CoAgCu2 in No. 12, biaxial ε∥ = +2%, (001) plane | EAM (force field) | mean atomic volume 13 Å³ per atom
CuPt-ordered GaAlAs2 in R3m, -3% uniaxial strain along [1-100] | PBE+D3(BJ) | mean atomic volume 23 Å³ per atom